DFT results

formula & case & theory & remark & result \\
\hline
rearranged OH-bearing amorphous InGaZnO₄ surface at an adsorbed HF coverage of 6.9 nm⁻² & removal of one surface atom as ZnF2(g), A = 1.16 nm² per surface cell & rev-vdW-DF2//r2SCAN+rVV10 & not checked against measurements; a rebuilt layer, which a real surface needn't reach; an upper bound; one patch of a glass that a learned potential made & E_removal (easiest site found, any ligands from the surface) 2.64 eV \\
amorphous SiO₂ with 4.1×10¹⁴ OH/cm² & reaction O-H* + HfCl4 → O-HfCl3* + HCl at a full inhibitor layer of butyltrihydroxysilane (bound by Si(nBu)(OH)3 + H* → SiC4H11O2* + H2O; 2.8 per nm²), less one molecule per cell,, 1.45 nm² periodic slab, gas held at 10 Pa & transition-state theory on HSE06-D3(BJ)//r2SCAN+rVV10 & not checked against measurements; one patch of a glass that a learned potential made; the slab has a lower form; the top may be a constrained point on the way into the layer; with estimated vibrations & log10 of the site-normalized net reaction rate in s⁻¹ at 150 °C, with competing channels neglected 4.1; log10 of the site-normalized net reaction rate in s⁻¹ at 250 °C, with competing channels neglected 4.1; log10 of the site-normalized net reaction rate in s⁻¹ at 350 °C, with competing channels neglected 4.1 \\